Computed values

[PBE] PtRu3Ge2Si2 (Amm2, no. 38): enthalpy of formation = -0.29 eV atom⁻¹